With HLE17, we obtain for Ag₂AlGaS₄ [No. 82] an electron effective mass of 0.28 m_0.
With TASK, we obtain for Rb3AlH6 [Fm-3m] an electron effective mass of 0.51 m_0.
Calculations on Na₃CuCl₄ [No. 121] with r2SCAN yield an electron effective mass of 0.44 m_0.
Calculations on ScAlWO₆ [No. 163] with r2SCAN+D3(BJ) (remark: doubtful) yield an electron effective mass of 1.13 m_0.
Calculations on CsAgH₂I₄ [No. 97] with HSE06 yield an electron effective mass of 0.30 m_0.
Calculations on BaPbZr₂O₆ [No. 44] with PBEsol yield an electron effective mass of 0.58 m_0.
Calculations on MgZn₂Hg₂Te₅ [No. 44] with r2SCAN+rVV10 yield an electron effective mass of 0.07 m_0.
With HSE06, we obtain for MgCaZn₃O₅ [No. 44] an electron effective mass of 0.32 m_0.
Calculations on Na₄BaP₂ [No. 166] with TASK yield an electron effective mass of 0.29 m_0.
Calculations on CaTlSbI₄Br₂ [No. 5] with PBEsol (remark: doubtful) yield an electron effective mass of 0.59 m_0.
Calculations on PbZn₄SSe₄ [No. 160] with LDA yield an electron effective mass of 0.81 m_0.
With GLLB-SC, we obtain for ZrSn₂S₄Se₂ [No. 8] an electron effective mass of 0.63 m_0.
With HSE06, we obtain for Ag₂MnZrSe₄ [No. 42] (remark: doubtful) an electron effective mass of 0.93 m_0.
With LDA, we obtain for BaSrLuBiO₆ [No. 216] an electron effective mass of 0.29 m_0.
With PBEsol, we obtain for Lu₃ScSe₃O₄ [No. 38] (remark: doubtful: the k-mesh, or the interpolation on it, may be too coarse) an electron effective mass of 0.08 m_0.
With r2SCAN, we obtain for Zn₅S₃Te₂ [No. 160] an electron effective mass of 0.16 m_0.
With PBEsol, we obtain for CsKBaMnBr₆ [No. 156] an electron effective mass of 1.88 m_0.
Calculations on NaScCuAgCl6 [R3] with r2SCAN+rVV10 (remark: doubtful) yield an electron effective mass of 3.03 m_0.
With PBEsol, we obtain for Cs3InP2 [Ibam] an electron effective mass of 0.20 m_0.
With vdW-DF-C09, we obtain for Cd₅ZnSe₂Te₄ [No. 156] an electron effective mass of 0.05 m_0.
With HSE12, we obtain for YGaCO [R-3m] an electron effective mass of 0.51 m_0.
Calculations on CaPbCdO₂Cl₂ [No. 8] with r2SCAN (remark: doubtful) yield an electron effective mass of 0.91 m_0.
With mBEEF, we obtain for KSrIrH6 [F-43m] an electron effective mass of 0.64 m_0.
Calculations on K₂SrCd₂S₄ [No. 12] with PBEsol yield an electron effective mass of 0.27 m_0.
With PBEsol, we obtain for SrAl₂Te₄ [No. 66] an electron effective mass of 0.28 m_0.
Calculations on In₂Ga₃BP₆ [No. 25] with PBEsol (remark: doubtful: the gap is so narrow that the bands may be inverted) yield an electron effective mass of 0.27 m_0.
With LDA, we obtain for MgZn₄S₅ [No. 82] an electron effective mass of 0.18 m_0.
With PBEsol, we obtain for CuAgB₂S₂Se₂ [No. 5] (remark: doubtful: two programs disagree under PBEsol) an electron effective mass of 0.39 m_0.
Calculations on AlInF4 [C2/c] with r2SCAN yield an electron effective mass of 0.77 m_0.
With SOGGA, we obtain for Sn3GeS4 [Pm] an electron effective mass of 0.28 m_0.
Calculations on Ge₄S₅O₃ [No. 1] with PBEsol (remark: doubtful) yield an electron effective mass of 0.45 m_0.
With r2SCAN+D3(BJ)-ATM, we obtain for GaAl₄N₅ [No. 44] (remark: doubtful) an electron effective mass of 0.38 m_0.